C10H12N2Se4 in P-1 | rVV10 | computed smallest valence-to-conduction band gap at the same k-point: 2.293 eV
Ba2Cu2HfS5 in C2/m | r2SCAN | computed smallest valence-to-conduction band gap at the same k-point: 0.662 eV
PbSbSe2I in C2/m | HSE06 | computed smallest valence-to-conduction band gap at the same k-point: 1.550 eV
MgAg2ZrSe4 in I-4 | r2SCAN | computed smallest valence-to-conduction band gap at the same k-point: 2.338 eV
CsPbBr3 in P4/mbm, +1.2% equibiaxial strain in (001) | SCAN | computed smallest valence-to-conduction band gap at the same k-point: 2.189 eV
NaBrF2 in R-3m, -2.4% equibiaxial strain in (0001) | PBEsol | computed smallest valence-to-conduction band gap at the same k-point: 1.325 eV
C16H11IO in P1, at 2 GPa | HSE06+D3(BJ) | computed smallest valence-to-conduction band gap at the same k-point: 2.642 eV | orientationally averaged effective hole mass (harmonic average): 2.000 m0
CaBi2S4 in R-3m | HSE06+D3(BJ) | computed smallest valence-to-conduction band gap at the same k-point: 1.741 eV